Simulation summary

[HSE06 ΔSCF on r²SCAN geometries] zinc-blende GaP (space group F-43m), Cd on Ga's site next to S on P's site, charge 0, atom: P with 3 Ga at 2.32 to 2.33 Å and 1 Cd at 2.48 Å, 2.5 Å from the defect (remark: such values missed their lab check, which had only other elements; one k-point can split like atoms by about 0.3 eV): P 2p core-level shift (CLS) referenced to the ideal bulk crystal = -0.41 eV
[HSE06 ΔSCF on r²SCAN geometries] tetragonal HfSiO4 (space group I41/amd), substitutional P on the Si site neighboring substitutional P on the Si site, charge 0, atom: P with 3 O at 1.57 to 1.59 Å and 1 Si at 2.31 Å, part of the defect (remark: such values missed their lab check, which had only other elements): P 2p XPS chemical shift vs. P on the Si site (q = +1) = -2.50 eV